First-principles data

Gallium at the zinc position (14-fold site) in Rh3NiZn4 in P4/mmm (12.5% Ga substitution) was studied in DFT-HSE06, where its density of states within about 0.4 eV of the Fermi energy equals 0.316 states/eV per atom.
Si substituting for Mg in post-perovskite MgGeO3 in Cmcm (1 in 6) was studied in WC (remark: doubtful: it includes the strain energy of another functional's geometry), where its substitution energy E_sub equals 4.1 eV.
Ruthenium at the nickel position in L12 MnNi3 (1-in-24 replacement) was studied in MACE-MPA-0 (machine-learned potential), where its substitution energy E_sub equals 0.6 eV.
CaO2 in C2/c was studied in DFT-HSE06, where its calculated energy gap equals 5.5 eV.